Simulation summary

gallium dangling bond back-bonded to three arsenic atoms near the interface of HfO2 with the (110) surface of GaAs, GaAs side, 0.9 Å from interface 1, i.e. the upper (110) face of GaAs meeting HfO2 by HSE06 (remark: one site in one model; this method failed its lab check on Si and SiC) -> vertical level above valence band of GaAs (charge +1 to 0) 1.57 eV, relaxation energy after the vertical transition (charge +1 to 0) 0.54 eV, vertical level above valence band of GaAs (charge 0 to +1) 0.34 eV, relaxation energy after the vertical transition (charge 0 to +1) 0.69 eV, mass-weighted displacement ΔQ between the charge states (+1/0) 5.4 amu^½ Å